Task: estimate the TASK on r2SCAN geometries result for the 4H polytype of SiC (P6₃mc) with bismuth substituted for 2.08% of its silicon atoms (1.0×10²¹ dopants per cm³) (periodic array of neutral dopants, site beside 4 C (quasi-cubic), at the undoped r2SCAN lattice, site symmetry 3m, no spin-orbit coupling) (remark: not checked against measurements; another form is close in energy, and other methods may prefer it).
Answer: projection of the CBM state onto Bi 6.0 % and conduction-band-edge spin splitting ΔEc (minority − majority) 0.011 eV